First-principles data

Calculations on the point defect B_Se in ordered Mg0.125Zn0.875Se [F-43m] (site 16e of an ordered alloy, 4 Zn neighbours, ⟨d⟩ = 2.47 Å) with DD-RSH-CAM yield a distance from the B atom to its nearest neighbour, Zn (charge -2) of 2.05 Å and a displacement of the B atom from the lattice site (charge -2) of 0.04 Å.